Computed values

With r²SCAN+rVV10 on rev-vdW-DF2 geometries, we obtain for single Zr atom on freestanding pristine monolayer 1H-TaS2 (remark: this method missed its lab check; noisy, as this method makes the sheet falsely magnetic) a binding energy at the global-minimum site with respect to the free atom, positive if bound of 6.79 eV and an E_TS (through-sheet penetration, free atom = 0) of -2.59 eV.
Calculations on a C atom (bonded to 2 H, C and Al; C-C 1.54 Å, C-Al 1.95 Å) of intact adsorbed AlEt3 on bare a-InGaZnO4 (θ = 0.86 nm⁻²) with r²SCAN on r²SCAN+rVV10 geometries (remark: one small patch, and a learned potential made the glass; at best metastable, as a reacted form is lower) yield a Bader effective charge of carbon in the ground state of -0.71 e, a C Bader charge (core-hole state, incl. hole charge) of -1.35 e and a number of electrons gained by the adsorbate on core-hole formation from Bader analysis, which overestimates the charge transfer of 0.11.
With LC-ωPBE-D3(BJ)/SMD//B3LYP-D4, we obtain for the combined attack of HF and H3O⁺ on a Sn(OH)2F-OSn(OH)3 cluster representing SnO2 with Sn–O bond rupture in aqueous medium (reactants plus 3 explicit H2O, preformed etchant complex conc. 1 M, incoming group attaches to the metal first) (remark: this method missed its lab check; the vibrations don't confirm a saddle; includes the metal's uptake of water; the metal may hold too few waters; forms with a further bridge, which can be much lower, were left out) a ΔG‡(TS1) relative to separated reactants (Sn–F formation + 2 H transfers, 25 °C) of -86.6 kJ mol⁻¹.
With HISS, we obtain for a three-Al-backed N dangling-bond trap near the Al2O3-on-Al0.25Ga0.75N(0001) interface (1.1 Å into the Al0.25Ga0.75N from interface 2, the N face, (000-1), of Al0.25Ga0.75N against Al2O3, total charge 0, reaction: N• + H2 → N-H + H) (remark: one path at one site in one model; the start was held apart, and is no minimum; the H2 is bound to the site; the released atom ends up bonded, not free; not checked against measurements) an energy change from the isolated neutral dangling bond and gaseous H2 to the initial state of 0.66 eV.
Calculations on the model's 7 W atoms bonded to seven W and two O in the electrode in a stack of slab of orthorhombic Hf0.5Zr0.5O2 between the (001) faces of two tungsten electrodes, with a further 6.0 O atoms per square nanometre with PBEsol on r²SCAN geometries (remark: atoms' shifts narrowly missed their lab check; one small model of the interface; the stack has a lower, rebuilt form) yield an average W 4f core-level shift in the initial-state approximation, relative to the mean binding energy inside the electrode of 0.57 eV, a minimum initial-state W 4f core-level shift relative to the mean line inside the electrode of 0.23 eV and a highest W 4f binding energy shift without final-state screening, with zero at the mean line in the electrode interior of 0.79 eV.
Calculations on one NH3 molecule in carbon-doped oxide (SiCOH) with one CH3 for every three Si (amorphous Si30C10O55H30 model) (at one supercell's bottleneck, with a closest H–O contact of 1.85 Å and its centre 2.13 Å from the nearest atom of the empty host) with r²SCAN on r²SCAN+rVV10 geometries (remark: not checked against measurements; the glass is a bond-switching model; what the saddle joins is unconfirmed; a lower path may be missing; the top is approximate, as no saddle converged) yield a permeation energy barrier ΔE_perm (top of the easiest pathway through the glass, with the free gas as zero) of 0.31 eV and an energy barrier for diffusion along the easiest path through the glass (highest point minus lowest-energy site) of 0.58 eV.
With RPBE on r²SCAN+rVV10 geometries, we obtain for a shorted capacitor of polar (Pca21) HfO2 (001) between VO2-ended SrVO3(001) electrodes (8 cation planes thick, cubic perovskite SrVO3 strained to fit the film, abrupt single-domain model, polarization counted from cubic fluorite) (remark: the same calculation in r2SCAN+rVV10 missed its lab check; the electrode is strained by up to 7.2%; an electrode reconstructed; sensitive to spin; includes any change in the interface's bonding) an n-type SBH difference between polarization states (away from minus toward the electrode) of -0.58 eV.
With PBE0-D3(BJ)//ωB97X-D3(BJ), we obtain for the gas-phase Nb(CH3O)5 + Si2H6 silylation product complex before separation into Nb(CH3O)4(SiH3) and SiH3OCH3 (in the singlet electronic state) (remark: not checked against measurements) a ΔH_298 with respect to the isolated reactants of -6.4 kJ mol⁻¹.
Calculations on an O atom (bonded to 4 In; 3.72 Å from the defect) at interstitial H (charge +1; as a hydroxyl; nearest metals Ga at 2.6 Å, In at 2.6 Å, In at 2.6 Å, In at 3.0 Å and Zn at 3.2 Å) in amorphous phase of In-Ga-Zn-O with 3:1:1 cation stoichiometry with HSE06 on r²SCAN geometries (remark: such values missed their lab check; a learned potential made the glass) yield a ¹⁷O quadrupole coupling constant (C_Q) of 2.10 MHz.
With HSE06, we obtain for the aluminum–sulfur complex (AlSi–SSi) in c-silicon (charge 0, spin 1/2, about Cs symmetry, nucleus: Si with 1 S at 2.30 Å and 3 Si at 2.34 to 2.38 Å, 4.16 Å from the atom with the most spin, mean of 2 alike) (remark: the isotropic part lacks core polarization) a ²⁹Si isotropic hf coupling (A_xx + A_yy + A_zz)/3 of -3.89 MHz and a ²⁹Si anisotropic hyperfine parameter b (with A∥ = a + 2b) of -3.85 MHz.
Calculations on the reaction Si-O + HBr → Si-Br + H-O of one molecule with one Si-O bond in Si27C18O45H54 model of organosilicate glass (SiCOH) with a methyl-to-silicon ratio of 2:3 (one bond chosen as representative, 1.62 Å long, coordination 3 O + 1 C at the attacked Si and 2 Si at the leaving O, angle at that O 150°) with transition-state theory on r²SCAN+rVV10 (remark: not checked against measurements; the glass is a bond-switching model; rough, as the saddle's unstable mode wasn't resolved; no tunnelling or back reaction) yield a log₁₀(k_0/s⁻¹) at 25 °C, with the zero-point term absorbed into the prefactor k_0 of 10.2, a base-10 logarithm of the unimolecular rate constant in s⁻¹ for reaction of the pre-reactive complex at 400 °C of -0.9, a common logarithm of the rate per bond in s⁻¹ at sorption equilibrium with 1 bar of gas at 400 °C of -6.1, a log₁₀(k_0/s⁻¹) at 400 °C, with the zero-point term absorbed into the prefactor k_0 of 10.9, a base-10 logarithm of the unimolecular rate constant in s⁻¹ for reaction of the pre-reactive complex at 900 °C of 4.3 and a common logarithm of the rate per bond in s⁻¹ at sorption equilibrium with 1 bar of gas at 900 °C of -1.3.
With HSE06 on r²SCAN+rVV10 geometries, we obtain for orthorhombic antipolar Hf0.5Zr0.5O2 (space group No. 61, Pbca) containing yttrium on 6.25% of its cation sites and charge-balancing oxygen vacancies on 1.56% of its O sites (in-plane lattice fixed to the polar phase's (001) plane at -2% biaxial strain, most stable orientation of this phase, one Hf15Zr15Y2O63 special quasirandom structure) (remark: not checked against measurements) an energy referenced to the polar Pca21 film of -40.2 meV per formula unit.
With PBEsol, we obtain for (Li, Ga)-codoped w-ZnO with Li on 8.33% and Ga on 8.33% of cation sites (no applied stress, one quasirandom Zn40Li4Ga4O48 supercell, single-domain homogeneous reversal by way of the h-BN-type structure) (remark: the same calculation in r2SCAN+rVV10 missed its lab check; real films switch at far lower fields) an intrinsic coercive field from the maximum slope of the switching path, forward of 15.4 MV/cm and a theoretical intrinsic coercivity from the steepest slope of the polarization-reversal path, backward of 14.3 MV/cm.
Calculations on the reaction CH3CCCCH* + O* → CH2CCCCH* + OH* on Mo(110) with rev-vdW-DF2 yield a r(C···H) of the scissile bond in the transition structure of 1.50 Å, a r(H···O) of the newly forming bond in the transition structure of 1.17 Å, a ν_imag of the transition state (magnitude, slab frozen) of 1110 cm^-1, a net Bader charge of the adsorbate at the transition state of -2.69 e and a ΔZPE‡ (forward) of -0.15 eV.
With rev-vdW-DF2 on r²SCAN+rVV10 geometries, we obtain for one NH3 molecule in a-SiBCN (8 at.% H, Si28B24N54C8H10 supercell) (most stable site in a single supercell, center 1.95 Å from the nearest unperturbed host atom, shortest guest–host distance d(N–B) = 1.61 Å) (remark: not checked against measurements; the glass is a bond-switching model; for the intact gas, which may also react with the glass) a solution energy E_sol (gas-phase reference, negative = bound) of -0.94 eV.
With harmonic transition-state theory on r²SCAN+rVV10//rev-vdW-DF2, we obtain for the reaction cyclo[CCH2CH2CHCHCH2CH2CH]* → cyclo[CCH2CHCHCHCH2CH2CH]* + H* on Si-terminated IrSi(011) (axes b < a < c) (remark: the same calculation in rev-vdW-DF2 missed its lab check on barriers) a log10(k_1/s⁻¹), forward step, T = 200 °C of 9.1, a log10(k_1/s⁻¹), forward step, T = 300 °C of 10.0, a log10(k_1/s⁻¹), forward step, T = 400 °C of 10.6 and a log₁₀(k_−1/s⁻¹), reverse step, per site with θ = 1 for each reacting adsorbate, T = 300 °C of 9.0.
With rev-vdW-DF2, we obtain for the reaction HMe-amd* → Me-amd* + H* on Co/Si-terminated CoSi(100) (HMe-amd: N,N'-dimethylacetamidine, Me-amd: N,N'-dimethylacetamidinate) (remark: not checked against measurements) a ΔE of reaction with adsorbates at infinite separation of -0.46 eV.
With r2SCAN, we obtain for silica (#152) (low-quartz structure, tension ∥ [0001], all other σ_ij = 0) a length of the most stretched Si–O bond at 25% tensile strain of 1.655 Å, a length of the most stretched Si–O bond at 27.5% tensile strain of 1.665 Å, a length of the most stretched Si–O bond at 30% tensile strain of 1.673 Å, a length of the most stretched Si–O bond at 32.5% tensile strain of 1.686 Å, a length of the most stretched Si–O bond at 35% tensile strain of 1.695 Å and a length of the most stretched Si–O bond at 37.5% tensile strain of 1.710 Å.
Calculations on the reaction Ru(tmm)(CO)3 → Ru(tmm)(CO)2* + CO* (Ru(tmm)(CO)3 = tricarbonyl(trimethylenemethane)ruthenium) at a full inhibitor layer of acetylacetone (enol) (bound by Hacac → C5H7O2* + ½ H2; 2.7 per nm²), less one molecule per cell, on bare Cu(111) slab (1.48 nm² supercell) with rev-vdW-DF2//r²SCAN+rVV10 (remark: not checked against measurements; the inhibitors move aside, over an unknown barrier) yield an E(adsorbed products) − E(separated reactants) of -0.89 eV.
With transition-state theory on r²SCAN+rVV10, we obtain for the reaction Si-H + H2O → Si-OH + H2 of one molecule with one Si-H bond in hydrogenated amorphous silicon carbonitride (SiCN:H) with 39% H (modelled as Si36N22C28H54) (at one 1.5 Å bond picked as typical, with the attacked Si bonded to 1 H, 1 N and 2 C, and the leaving H to 1 Si) (remark: not checked against measurements; the glass is a bond-switching model; no tunnelling or back reaction) a log₁₀(k_0/s⁻¹) at 900 °C, with the zero-point term absorbed into the prefactor k_0 of 11.6.
Calculations on an O atom (bonded to 3 Ga; 3.56 Å from the defect) at interstitial H (charge -1; as a hydroxyl; nearest metals Ga at 2.4 Å, Ga at 2.4 Å, Ga at 2.5 Å, Ga at 2.5 Å and Ga at 2.6 Å) in Ga-Zn-O in the amorphous phase (Ga:Zn at. ratio 2:1) with r2SCAN (remark: not checked against measurements; a learned potential made the glass; metals trap two of the electrons, and in HSE06 such forms are almost never as stable as charge +1; without the cell's charged background, about 0.2 eV higher per unit of positive charge; with the core hole its sign may differ) yield an O 1s XPS binding energy shift (initial-state approximation) referenced to the mean of all O sites in the defect-free film of -0.22 eV and an initial-state ΔBE(O 1s) vs. the same atom without the defect of -0.13 eV.
Calculations on vanadium (V, which isn't a vacancy) on Hf's site in monoclinic HfO2 (P21/c) (net spin 1 μB at charge +2 and 0 μB at charge +1) with HSE06 (remark: the same atoms are lower as another defect; the host also self-traps holes; such barriers missed their lab check, and real ones can be far lower) yield a hole capture barrier E_b (classical, CCD, initial charge state q = +1) of 0.15 eV.
Calculations on the reaction [C5H7O2]* + HfCp2Me2 → Me* + [C5H7O2]Hf(C5H5)2Me* (HfCp2Me2 = bis(cyclopentadienyl)dimethylhafnium) at a full inhibitor layer of acetylacetone (enol) (bound by Hacac → C5H7O2* + ½ H2; 2.7 per nm²) on bare W(110) slab (1.48 nm² slab cell, gas phase at 10 Pa) with transition-state theory on r²SCAN+rVV10 (remark: not checked against measurements; an unconfirmed saddle; with estimated vibrations) yield an Arrhenius E_a of the reaction from the adsorbed state at 250 °C of 2.18 eV, a lg(A/s⁻¹) for the forward reaction of the adsorbed reactant, T = 250 °C of 10.0, a decadic logarithm of the rate coefficient in s⁻¹ for reaction out of the adsorbed state at 250 °C of -11.0, a log10(k_rev/s⁻¹) at 250 °C of -3.3 and a log10 of the reactive sticking probability at 250 °C of -23.3.
With r²SCAN on HSE06 geometries, we obtain for interstitial Fe in α-Al2O3 (R-3c) (charge +1, spin 3/2, about Ci symmetry, nucleus: Al with 6 O at 1.84 to 1.98 Å, 3.68 Å from the atom with the most spin, mean of 2 alike) (remark: the isotropic part lacks core polarization) an isotropic hyperfine parameter a for ²⁷Al of 3.13 MHz and a ²⁷Al dipolar hyperfine coupling b (A_∥ = a_iso + 2b) of 0.53 MHz.
With PBE0-D3(BJ)//ωB97X-D3(BJ), we obtain for the gas-phase ion-pair formation e⁻ + Ru(Me-amd)2 → Ru(Me-amd)⁺ + Me-amd⁻ + e⁻ (Me-amd: N,N'-dimethylacetamidinato) (remark: not checked against measurements) a thermochemical threshold at 0 K of 8.47 eV.
With rev-vdW-DF2, we obtain for fluorite-type ScH2 (Fm-3m) a maximum phonon frequency without non-analytical term correction (NAC) of 1230 cm^-1, a ZPE of 0.149 eV atom⁻¹ and a molar vibrational entropy at 298 K (per mole of formula units) of 29.0 J/(mol K).
Calculations on IrAl (CsCl prototype), Σ3 (111)[1-10] symmetric tilt grain boundary, Cl on Al site (0.62 nm² per solute atom) with RPBE (remark: not checked against measurements; the fracture surfaces are metastable) yield a Rice-Wang change in work of separation per solute atom, solute at its most stable site on either fracture surface (negative if embrittling) of -3.18 eV.
With r²SCAN on HSE06 geometries, we obtain for the hydrogen–oxygen complex (H_i–O_i) in β-silicon nitride (charge 0, spin 1/2, about C1 symmetry, nucleus: Si with 4 N at 1.72 to 1.74 Å, 3.04 Å from the atom with the most spin) (remark: this charge is never the stable one) an atomic spin population (Voronoi partitioning) of 0.000 electrons.
Calculations on gaseous NbBr2 (name: niobium dibromide) with ωB97X-D3(BJ) yield a distance from the niobium centre to a ligand bromine atom of 2.439 Å and an angle Br-Nb-Br of 166 °.
Calculations on the reaction O-H* + HfCl4 → O-HfCl3* + HCl at a full inhibitor layer of acetylacetone (enol) (bound by Hacac + OH* → C5H7O2* + H2O; 3.0 per nm²), less one molecule per cell, on hydroxylated m-ZrO2(-111) slab carrying 4.5 bridging OH per nm² (1.33 nm² slab cell, gas phase at 10 Pa) with transition-state theory on HSE06-D3(BJ)//r²SCAN+rVV10 (remark: not checked against measurements; a lower path may exist; from a constrained structure, not a true saddle; the reference layer relaxed to a lower form; the top may be a constrained point on the way into the layer; with estimated vibrations) yield an Arrhenius E_a of the reaction from the adsorbed state at 250 °C of 1.04 eV, a decadic logarithm of the rate coefficient in s⁻¹ for reaction out of the adsorbed state at 250 °C of 3.5 and a log10 of the reactive sticking probability at 250 °C of 0.0.
Calculations on an In atom (neighbours O at 2.04, 2.07, 2.12, 2.17 and 2.18 Å; nearest metal Zn at 2.98 Å; 2.54 Å from the defect) at interstitial H (charge +1; as a hydroxyl; nearest metals Ga at 2.5 Å, In at 2.5 Å, In at 2.5 Å, Zn at 2.7 Å and In at 3.3 Å) in amorphous In-Ga-Zn oxide (In:Ga:Zn = 4:1:1) with r2SCAN (remark: such values missed their lab check, which had only other elements; a learned potential made the glass) yield a ¹¹⁵In quadrupole coupling C_Q (eQV_zz/h) of -79 MHz and an asymmetry parameter of the nuclear quadrupole interaction of 0.67.
Calculations on MoO2Cl2 adsorbed on a full inhibitor layer of acetylacetone (enol) (bound by Hacac + OH* → C5H7O2* + H2O; 2.0 per nm²), less one molecule per cell, on amorphous TiO2 surface bearing 4.1 OH groups per nm² (1.46 nm² supercell) with transition-state theory on ωB97M-V//r²SCAN+rVV10 (remark: not checked against measurements; a better pose may have been missed; one patch of a glass that a learned potential made; with estimated vibrations) yield an Arrhenius desorption activation energy of the intact molecule at 400 °C of 1.07 eV, a log10(k_des/s⁻¹) for molecular desorption at 250 °C of 6.8, a log10(k_des/s⁻¹) for molecular desorption at 400 °C of 9.1 and a log10(k_des/s⁻¹) for molecular desorption at 550 °C of 10.6.